Computed values

Formula & Symmetry & System & Theory & Distance between In and its nearest neighbor As in the 0 charge state [Å] & off-centre displacement of the In atom at charge 0 [Å] \\
\hline
ordered Ga$_{0.875}$Al$_{0.125}$As & F-43m & In dopant on an Al site, alloy with ordered site occupancies & HSE06 hybrid DFT & 2.57 & 0.02 \\